DFT results

Compound, Symmetry, Theory, Result, measured
Fe3Co3Ge2, "Pn-3m, cubic", r2SCAN meta-GGA, V/N 11.5 Å^3/atom, -
FeTiCl4, "C2/m, monoclinic", r2SCAN+U+rVV10, mass density 3.06 g/cm^3; formation energy with respect to competing phases 24 meV atom⁻¹, -
Cr3F8, "P-1, triclinic", r2SCAN+U, mass density 3.57 g/cm^3; formation energy with respect to competing phases 20 meV atom⁻¹, -
SbTeI, "P3m1, trigonal", r2SCAN meta-GGA, computed E_gap 1.11 eV, "SbTeI (phase not stated): optical gap 1.25 eV (along c, light polarised E parallel to c)"
MgCr2O7, "Ama2, orthorhombic", DFT (PBE), V/N 32.4 Å^3/atom, -
Li4SnS4, "I4_1/a, tetragonal", r2SCAN meta-GGA, E_form -1.14 eV per atom, -
tolovkite (IrSbS), P213, HSE06 hybrid DFT, "computed smallest direct band-gap energy Eg,dir 2.32 eV", -
ScAsS, "P4/nmm, tetragonal", r2SCAN meta-GGA, mass density 4.62 g/cm^3; formation energy with respect to competing phases 59 meV atom⁻¹; cohesive energy per atom 4.80 eV per atom; Fermi-level density of states 0.08 per eV per atom, -
VF4, "Fdd2, orthorhombic", r2SCAN+U+rVV10, E_form -2.94 eV per atom, VF4 (hexagonal): formation enthalpy -1403.3 kJ/mol (298 K)
Lu3Zn2F13, "C2/m, monoclinic", DFT (PBE), V/N 21.6 Å^3/atom, -
Ba2SrSnN, P4/mmm, DFT (PBEsol), mass density 5.34 g/cm^3; Fermi-level density of states 1.18 per eV per atom, -
BaTiF6, "R-3m, rhombohedral", r2SCAN meta-GGA, E_form -3.97 eV per atom, -
Cs2CoCl6, I4/mmm, r2SCAN+U+rVV10, computed E_gap 0.71 eV, -
Rh3TlB, Pm-3m, r2SCAN meta-GGA, net magnetic moment μ 0.00 μB/atom, -
BaRh3Pb2, "Pmmn, orthorhombic", r2SCAN meta-GGA, E_form -0.32 eV per atom, -
HgV4O8, "I4/m, tetragonal", r2SCAN meta-GGA, maximum local magnetic moment 0.94 μB; spontaneous magnetization 0.36 T; absolute spin polarisation at the Fermi level 92 %; FM stabilisation energy against the most favourable competing order 17 meV per magnetic atom, -
CsPO3, "P2_1/c, monoclinic", HSE06 hybrid DFT, "computed smallest direct band-gap energy Eg,dir 7.31 eV", -
LuPtGa, "Pnma, orthorhombic", r2SCAN meta-GGA, V/N 18.5 Å^3/atom, -
Ag2FeO3, C2, r2SCAN meta-GGA, net magnetic moment μ 0.00 μB/atom, -
ScTiTa2CN3, "P3m1, trigonal", r2SCAN meta-GGA, V/N 10.5 Å^3/atom, -
CaCo4O5, "Pnnm, orthorhombic", r2SCAN+U, maximum local magnetic moment 2.48 μB; spontaneous magnetization 0.00 T; FM stabilisation energy against the most favourable competing order -40.5 meV per magnetic atom, -
K2CaY2S5, "R3m, rhombohedral", r2SCAN+rVV10, first-step mass loss due to S release 14.0 %, -
wurtzite-derived Zn3MoN4, -, r2SCAN+rVV10, net magnetic moment μ 0.00 μB/atom, -
FeNbO4, "I4_1md, tetragonal", r2SCAN meta-GGA, mass density 5.31 g/cm^3; formation energy with respect to competing phases 32 meV atom⁻¹; cohesive energy per atom 6.10 eV per atom, -